Calculated properties

According to HSE06, interstitial C in ZnTe (F-43m) (remark: a lower state may be missing; this method missed its lab check) has a highest stable charge of 1 e.
According to RPBE ΔSCF on r2SCAN+rVV10 geometries, a C atom (in C2H5Zn; bonded to 3 H and C) of reacted ZnEt2 (split into C2H5Zn (on Cu) and C2H5 (on Cu)) on adsorbate-free Cu (111) facet (adsorption density 0.67 nm⁻²) (remark: its lab check passed, but had no case like this; other products may be lower) has a core-level C 1s binding energy (from the Fermi level, calibrated to one measured line) of 284.42 eV.
According to dielectric-dependent range-separated hybrid r2SCAN, Sb on In's site beside a vacancy of Se in free-standing monolayer InSe (remark: such values missed their lab check) has a transition level above valence band (0/-1) of 2.05 eV, a transition level below conduction band (0/-1) of 1.13 eV, a transition level relative to the vacuum level (0/-1) of -4.89 eV, a transition level above valence band (-1/-2) of 2.74 eV, a transition level below conduction band (-1/-2) of 0.44 eV and a transition level relative to the vacuum level (-1/-2) of -4.21 eV.
According to harmonic transition-state theory on r2SCAN+rVV10//rev-vdW-DF2, H* + Nb(CH3O)5* → CH3OH* + Nb(CH3O)4* on Si-terminated NbSi2(10-12) (remark: the same calculation in rev-vdW-DF2 missed its lab check on barriers; the barrier may be far too high, as the path may not begin at the reactant's lowest pose) has a log10 of the forward rate constant in s⁻¹ (200 °C, per site at unit coverages) of -2.1, a log10 of the forward rate constant in s⁻¹ (300 °C, per site at unit coverages) of 0.7, a log10 of the forward rate constant in s⁻¹ (400 °C, per site at unit coverages) of 2.7 and a log10 of the backward rate constant in s⁻¹ (300 °C, per site at unit coverages) of 8.3.